Calculated properties

As substituting for Si at the Σ3 (111)[1-10] symmetric tilt grain boundary in diamond-cubic Si (defect charge +1, 1 atom per 1.16 nm² of GB plane) was studied in HSE06 (remark: not checked against measurements; no finite-size charge correction), where its segregation energy from a substitutional site in bulk Si (negative if bound) (most stable site) equals -0.01 eV.